First-principles data

Q: What does MACE-MPA-0+D3(BJ) (machine-learned potential) give for Te incorporated on the I sublattice (site 2 of 2) in β-BiI (site fraction 1/12)?
A: The substitution energy E_sub is 0.81 eV.

Task: estimate the LDA result for Cd substituting for Ga in InGaZnO4 [R3m] (1 in 4).
Answer: substitution energy E_sub 4.03 eV